Computed values

| Compound | Case | Method | Remark | ²H C_Q [MHz] | Asymmetry parameter of the nuclear quadrupole interaction |
|---|---|---|---|---|---|
| a-InGaZnO4 at a low density of 4.75 g/cm³ | H atom (neighbours In at 1.75 Å (which has 4 O); nearest O at 2.77 and 2.84 Å) at interstitial H (charge -1; as H on metal; nearest metals In at 1.7 Å, Ga at 2.8 Å, Ga at 3.5 Å and Zn at 3.7 Å) | LAK on r2SCAN geometries | such values missed their lab check, which had only other elements; a learned potential made the glass; usually not the lowest form at this charge | 0.057 | 0.07 |